Simulation summary

At the RPBE ΔSCF on r²SCAN+rVV10 geometries level, a C atom (bonded to 3 H and N; one of 6 alike) of intact adsorbed SiH(NMe2)3 on bare TiN(100) (coverage 0.86 per nm²) (remark: not checked against measurements; the hole is probably overscreened in this small cell) shows a ΔBE(C 1s) vs. C bonded to 3 H and N in SiH(NMe2)3(g) (adsorbate-free surface work function added) of -1.88 eV.
At the CCSD(T)//ωB97X-D3(BJ) level, the gas-phase dissociative electron attachment e⁻ + SbCl2(NHMe) → SbCl2 + NHMe⁻ (remark: not checked against measurements) shows a thermochemical threshold E<sub>th</sub>(0 K) of 2.26 eV.
According to PBEsol on r²SCAN geometries, the Si<sub>N</sub> defect in niobium subnitride (space group P-31m) (the lowest of the inequivalent sites) (remark: not checked against measurements) has a solution energy of Si relative to bulk Si and N<sub>2</sub> of 4.82 eV.
According to LC-ωPBE-D3(BJ)/SMD//B3LYP-D4, the aqueous cleavage of the Si-C bond of Si(OH)3-CH2Cl (a cluster model of a low-k film, as made or after a plasma) by HF (3 further explicit waters, etchant at 1 mol/L, associative path) (remark: this method missed its lab check) has a Gibbs free energy barrier at 25 °C (largest rise from the reactants or any preceding minimum) of 161.9 kJ mol⁻¹ and a log10 of the Eyring rate constant per bond (s⁻¹) at 25 °C and 1 M etchant of -15.6.
According to HSE06, the Pt<sub>i</sub> defect in elemental silicon (charge +1, spin 1/2, about C2h symmetry, nucleus: Si with 4 Si at 2.35 to 2.37 Å, 3.75 Å from the atom with the most spin, mean of 4 alike) (remark: probably depends on the cell's size; the isotropic part lacks core polarization) has an isotropic part of the ²⁹Si hyperfine tensor of -5.40 MHz and an anisotropic ²⁹Si hyperfine constant b (A∥ = a + 2b) of -1.78 MHz.
According to r²SCAN with HSE06 band edges, the S<sub>N</sub> defect in beta-trisilicon tetranitride (on the 2c site with 3 Si neighbours at a mean 1.73 Å) (remark: this method missed its lab check) has a q<sub>max</sub> (stable charge states) of 1 e and a lowest thermodynamically stable charge state of -1 e.
At the HSE06 level, substitutional Cr on the Mo site in freestanding 2H-MoSe<sub>2</sub> monolayer (remark: such sites, shapes and spins missed their lab check) shows a distance from Cr to the nearest Se atom, charge state q = -2 of 2.46 Å and a Bader charge of the Cr atom in charge state -2 of 1.14 e.
According to transition-state theory on HSE06-D3(BJ)//r²SCAN+rVV10 with a CCSD(T) cluster correction, the etch step (*O)2SiF(OH) + HCl(g) → (*O)2SiClF + H2O(g) (HCl replacing OH) on α-quartz SiO<sub>2</sub>(0001) slab at a geminal hydroxyl coverage of 9.7 OH/nm² (1.44 nm² cell) (remark: r2SCAN+rVV10 missed its lab check on barriers) has a log10 of the forward rate per vacant site (s⁻¹) from the gas at a reactant partial pressure of 1 Torr and 25 °C of -17.3, a log10 of the forward rate per vacant site (s⁻¹) from the gas at a reactant partial pressure of 1 Torr and 250 °C of -9.1, a log10 of the forward rate per vacant site (s⁻¹) from the gas at a reactant partial pressure of 1 Torr and 600 °C of -4.7, a log10 of the rate constant in s⁻¹ for passage from the adsorbed state through the TS at 25 °C of -11.0 and a log10 of the rate constant in s⁻¹ for passage from the adsorbed state through the TS at 250 °C of -1.3.
According to ωB97M-V//ωB97X-D3(BJ), the GeClBr + Cl channel of gas-phase GeCl<sub>2</sub>Br dissociation (remark: not checked against measurements) has a dissociation energy at 0 K of 1.95 eV.
According to RPBE//rev-vdW-DF2, the reaction CHCH2CHC* → CCH2CHC* + H* on Ir(211) (remark: not checked against measurements) has a Δ<sub>r</sub>E for separately adsorbed species of -0.59 eV.
According to r2SCAN, an O atom (bonded to 1 In and 3 Zn; 3.23 Å from the defect) at an O vacancy holding one H (charge -1; as H on metal; the missing O was bonded to 3 In and 1 Zn; nearest metals In at 1.7 Å, In at 2.3 Å, In at 2.5 Å, In at 2.5 Å and Zn at 3.5 Å) in amorphous In-Zn oxide (In:Zn = 1:1) (remark: such values missed their lab check; a learned potential made the glass; it may ionize in a larger cell; metals trap two of the electrons, and in HSE06 such forms are almost never as stable as charge +1) has a ¹⁷O QCC (C_Q) of 3.16 MHz and a quadrupolar asymmetry parameter η<sub>Q</sub> of 0.50.
According to transition-state theory on r²SCAN+rVV10, the reaction [C4H9S]* + Ru(tmm)(CO)3 → [C4H9S]Ru(tmm)(CO)2* + CO (Ru(tmm)(CO)3 = tricarbonyl(trimethylenemethane)ruthenium) at a full inhibitor layer of butanethiol (bound by BuSH + OH* → C4H9S* + H2O; 2.7 per nm²) on OH-terminated amorphous TiO<sub>2</sub> (4.1 OH nm⁻²) (1.46 nm² cell, gas at 10 Pa) (remark: not checked against measurements; from a constrained structure, not a true saddle; one patch of a glass that a learned potential made; with estimated vibrations) has an Arrhenius E<sub>a</sub> of the reaction from the adsorbed state at 250 °C of 1.39 eV, a log₁₀ of the Arrhenius prefactor for the surface reaction starting from the adsorbed state, in s⁻¹, at 250 °C of 12.7, a log10 of the first-order rate constant for reaction of the adsorbed species, in s⁻¹, at 250 °C of -0.6, a log10 of the rate constant of the reverse reaction in s⁻¹ at 250 °C of 9.9 and a log10 of the reactive sticking probability at 250 °C of -12.0.